Calculated properties

Calculations on Cu₄PtNiCo₂ (space group P4mm) (m/n superlattice, m = 1, n = 1) with PET-OMat-S (machine-learned potential) yield a Hill shear modulus of 69.98 GPa, a polycrystalline Young's modulus (Hill) of 184.3 GPa, a second-order elastic constant C11 of 286.0 GPa, a second-order elastic constant C12 of 89.32 GPa, a second-order elastic constant C13 of 144.5 GPa and a second-order elastic constant C33 of 191.6 GPa.
With PET-OMat-S (machine-learned potential), we obtain for Cu₃TeSe (space group P4mm) (m/n superlattice, m = 1, n = 1) a Hill shear modulus of 24.34 GPa, a polycrystalline Young's modulus (Hill) of 65.41 GPa, a second-order elastic constant C11 of 113.2 GPa, a second-order elastic constant C12 of 47.69 GPa, a second-order elastic constant C13 of 51.27 GPa and a second-order elastic constant C33 of 101.5 GPa.
With DFT-PBE, we obtain for MoHfCN (space group P3m1) (m/n superlattice, m = 3, n = 3) a density of states within about 0.4 eV of the Fermi energy of 0.588 states/eV per atom.
With DFT-r2SCAN, we obtain for Ba2ZrTiO6 (space group P4/mmm) (1 + 1 superlattice) a density ρ of 6.113 g/cc, an avg. NN distance rNN of 2.180 Å, a length of lattice vector a of 4.118 Å, a cell length c of 8.166 Å, an average bond length from Ti to its 6 closest atoms of 2.020 Å and an average bond length from Zr to its 6 closest atoms of 2.086 Å.
Calculations on a sheet of HgPbTe₂ (bilayer, 0° twist, Te atop Te) with r²SCAN+D3(BJ) yield a binding energy per unit area between the two layers of 0.149 J/m2.
With DFT-HSE06, we obtain for a sheet of MoSeTe (bilayer, parallel stacking, Se over Te) a calculated energy gap of 1.22 eV.
Calculations on WTaN (space group R-3m) (m/n superlattice, m = 2, n = 2) with PET-OMat-S (machine-learned potential) yield a bulk modulus K of 272 GPa.
With DFT-PBEsol, we obtain for Mg3Zn3S4Se2 (space group R3) (2 + 2 superlattice) a calculated energy gap of 2.06 eV.
With PBE+D3, we obtain for a sheet of BiSbTe3 (two layers, parallel, Te over Te) (remark: doubtful) an electron affinity of 4.32 eV.
Calculations on MnP-type palladium monosilicide (space group Pnma) with rSCAN (remark: doubtful: it includes the strain energy of another functional's geometry) yield an E_f of -0.49 eV/atom. When it is measured, the formation enthalpy is -54 kJ/mol.
Calculations on a sheet of magnesium diiodide (bilayer, 0° twist, I atop I) with PBE+D3(BJ) yield an IP of 6.32 eV.
With DFT-PBEsol, we obtain for GaBP₂O₈ (space group P-4) (m/n superlattice, m = 2, n = 2) an E_f of -2.29 eV/atom.